Calculated properties

formula  space group  case  functional  result
Sr4Ga2C  I41/amd  -  SevenNet-l3i5 (machine-learned potential)  elastic constant C44 22.10 GPa; Poisson's ratio (Hill average) 0.255; longitudinal speed of sound in a polycrystal 3.877 km/s; transverse speed of sound in a polycrystal 2.223 km/s; elastic Debye temperature 235.1 K
WCo3Ni4  I4/mmm, tetragonal  -  DFT (PBEsol)  lattice constant a 3.486 Å; lattice constant c 14.38 Å; density 11.31 g/cm³; mean distance to the nearest neighbour 2.449 Å
Ba2CaSb2  P-3m1, trigonal  -  DFT (PBEsol)  formation energy -1.0 eV per atom
MnTiSb2  P-3m1, trigonal  cell parameters taken from MnHfSb2  AM05  density of states within about 0.2 eV of the Fermi level 0.648 states/eV per atom; mean Fermi velocity 3.752 10⁵ m/s; spin polarisation near the Fermi level -0.95 %; largest spin moment on one atom 3.692 μB